First-principles data

Q: What does HSE06 hybrid DFT give for the V_Ca[0] defect (site 2 of 2) in LiCa2AgCl6 (R3, no. 146) (30-atom cell) (remark: doubtful)?
A: The net magnetic moment of the simulation cell (spin only) is 2 Bohr magnetons.

Task: estimate the DFT-LDA result for the Ti_Ru[0] defect (site 2 of 3) in Ti2Ru3Sb2 (R3m, no. 160) (28-atom cell) (remark: doubtful: the moment doesn't fit the electron count, so bands are partly filled on this k-mesh).
Answer: net magnetic moment of the simulation cell (spin only) 1.852 Bohr magnetons and maximum local spin moment 0.709 Bohr magnetons

Q: What does TASK give for the W_Zn defect in wurtzite ZnSe (1 in 18)?
A: The net magnetic moment of the simulation cell (spin only) is 4 Bohr magnetons and the maximum local spin moment is 2.822 Bohr magnetons.

Q: What does DFT-LDA give for the Co_Zn defect in zincblende ZnS (F-43m, no. 216) (1 in 27)?
A: The net magnetic moment of the simulation cell (spin only) is 3 Bohr magnetons and the maximum local spin moment is 2.296 Bohr magnetons.

Q: What does r2SCAN meta-GGA give for the Ge_O defect (site 3 of 4) in TaVO5 (Pnma, no. 62) (1 in 20)?
A: The net magnetic moment of the simulation cell (spin only) is 2 Bohr magnetons.

Task: estimate the vdW-DF2 result for Ir substituting for Sr in SrSiO3 (Pm-3m) (1 in 8).
Answer: net magnetic moment of the simulation cell (spin only) 3 Bohr magnetons and maximum local spin moment 2.298 Bohr magnetons

Q: What does r2SCAN meta-GGA give for the Sn_Tl defect in PdTl2F6 (Fm-3m, no. 225) (1 in 8)?
A: The net magnetic moment of the simulation cell (spin only) is 1 Bohr magnetons and the maximum local spin moment is 0.630 Bohr magnetons.

Task: estimate the DFT (PBEsol) result for the V_Rb[0] defect in RbKAuSb (P21/m, no. 11) (32-atom cell) (remark: doubtful: the moment doesn't fit the electron count, so bands are partly filled on this k-mesh).
Answer: net magnetic moment of the simulation cell (spin only) 0.776 Bohr magnetons and maximum local spin moment 0.058 Bohr magnetons

Q: What does DFT (PBEsol) give for the Pd_Cu[0] defect in CoPd9Cu2 (P4/mmm, no. 123) (48-atom cell) (remark: not the ground state; doubtful)?
A: The net magnetic moment of the simulation cell (spin only) is 13.68 Bohr magnetons.

Q: What does r2SCAN meta-GGA give for the V_Br[0] defect in KSrBr3 (R-3, no. 148) (30-atom cell)?
A: The net magnetic moment of the simulation cell (spin only) is 1 Bohr magnetons and the maximum local spin moment is 0.059 Bohr magnetons.

Q: What does BEEF-vdW give for the La_Ba defect in Ba3Cr2S6 (R-3c, no. 167) (1 in 12) (remark: not the ground state)?
A: The net magnetic moment of the simulation cell (spin only) is 25 Bohr magnetons and the maximum local spin moment is 3.594 Bohr magnetons.

Q: What does r2SCAN meta-GGA give for the Gd_Ti defect in orthorhombic BaTiO3 (1 in 8) (remark: doubtful)?
A: The net magnetic moment of the simulation cell (spin only) is 7.335 Bohr magnetons and the maximum local spin moment is 6.795 Bohr magnetons.